Calculated properties

compound & space group & theory & enthalpy of formation [eV atom⁻¹] \\
\hline
tetragonal HgAlInSe$_{4}$ & I$\bar{4}$ & GGA-PBEsol & -0.55 \\